Calculated properties

Task: estimate the PBEsol result for InNi<sub>3</sub>Sn<sub>3</sub> [Cm, monoclinic] (on the lattice of Ni3PdSn3).
Answer: calculated band gap 0.0 eV